First-principles data

We ran r2SCAN molecular dynamics on one impact of a neutral 50 eV Ar atom on amorphous SiO2 with free OH at a surface density of 1.4 groups/nm² (incident at 75° from the normal, on a line that passes 1.57 Å from O 0.6 Å below the top and 1.87 Å from O 0.4 Å below the top, slab at 0 K) (remark: one trajectory, not a mean; a learned potential made the glass) and found that its largest recoil energy imparted to any one hydrogen atom of the target is 0.63 eV.
When the dissociation of adsorbed cyclo[CH(O)CHCHCHCH] into adsorbed Cp and O on W(110) is calculated with rev-vdW-DF2 (remark: this method missed its lab check), the reaction barrier measured from the adsorbed reactant is 0.25 eV.